Calculated properties

Q: What does Quantum ESPRESSO (PBE) give for a cubic (3C) BN layer with a thickness of 10 µm and a doping density of 2 × 10¹⁵ cm⁻³?
A: The breakdown voltage is 3450 V, the field at which electrons ionise 10⁴ times per cm is 7.22 MV/cm and the holes' ionisation threshold is 6.37 eV.

Task: estimate the VASP (mBJ) result for a doped Al3InAs4 layer (d = 1.5 µm, N = 2·10¹⁵ cm⁻³).
Answer: breakdown voltage 72.8 V and electrons' drift velocity at breakdown 0.512 10⁷ cm/s

Q: What does VASP (PBE) give for a 10 µm, 7×10¹⁵ cm⁻³ doped 2H-BP drift layer?
A: The breakdown voltage is 336 V, the peak field at breakdown is 0.972 MV/cm and the field at which electrons ionise 10⁴ times per cm is 1.13 MV/cm.

Q: What does VASP (PBE) give for a 1.4-micron InP layer with 3E16/cm³ doping?
A: The breakdown voltage is 33.6 V, the log10 of the tunnelling current at breakdown is 2.78 A/cm², the electrons' ionisation threshold is 2.79 eV, the electrons' drift velocity at breakdown is 0.605 10⁷ cm/s and the field at which holes ionise 10⁴ times per cm is 0.300 MV/cm.

Q: What does PBE bands corrected to HSE06 with PBE electron-phonon scattering, in energy-diffusion and device equations give for a 25 µm, 2×10¹⁵ cm⁻³ doped 2H-GaN drift layer?
A: The breakdown voltage is 3190 V and the peak field at breakdown is 1.76 MV/cm.

Task: estimate the Quantum ESPRESSO (PBE) result for a 10 µm wurtzite AlGaN2 layer with a doping concentration of 2.9×10¹⁶ cm⁻³.
Answer: breakdown voltage 975 V, peak field at breakdown 3.42 MV/cm, log10 of the tunnelling current at breakdown -3.51 A/cm² and electrons' drift velocity at breakdown 0.933 10⁷ cm/s

Q: What does VASP (mBJ) give for a doped In2AsP layer (d = 0.85 µm, N = 1·10¹⁵ cm⁻³)?
A: The breakdown voltage is 33.2 V, the log10 of the tunnelling current at breakdown is -5.86 A/cm², the electrons' ionisation threshold is 3.02 eV, the electrons' drift velocity at breakdown is 0.459 10⁷ cm/s and the field at which holes ionise 10⁴ times per cm is 0.359 MV/cm.

Q: What does VASP (PBE) give for a 10 µm wurtzite SiC layer with a doping concentration of 5×10¹⁶ cm⁻³?
A: The breakdown voltage is 223 V, the field at which electrons ionise 10⁴ times per cm is 1.77 MV/cm, the electrons' drift velocity at breakdown is 1.10 10⁷ cm/s and the holes' ionisation threshold is 3.66 eV.

Q: What does Quantum ESPRESSO (PBE) give for a cubic (3C) AlN layer with a thickness of 10 µm and a doping density of 2 × 10¹⁵ cm⁻³?
A: The breakdown voltage is 2470 V, the log10 of the tunnelling current at breakdown is -15.8 A/cm², the electrons' drift velocity at breakdown is 1.17 10⁷ cm/s and the holes' ionisation threshold is 3.92 eV.

Q: What does VASP (PBE) give for a doped AlAs layer (d = 0.8 µm, N = 1·10¹⁵ cm⁻³)?
A: The breakdown voltage is 34.7 V, the electrons' ionisation threshold is 2.98 eV and the electrons' drift velocity at breakdown is 0.714 10⁷ cm/s.

Task: estimate the PBE bands corrected to HSE06 with PBE electron-phonon scattering, in energy-diffusion and device equations result for a cubic (3C) GaN layer with a thickness of 10 µm and a doping density of 8 × 10¹⁵ cm⁻³.
Answer: breakdown voltage 960 V

Q: What does VASP (PBE) give for 3C-AlGaN2 (thickness 20 µm, doping 2.8e16 cm⁻³)?
A: The breakdown voltage is 711 V, the log10 of the tunnelling current at breakdown is -4.21 A/cm² and the electrons' drift velocity at breakdown is 0.960 10⁷ cm/s.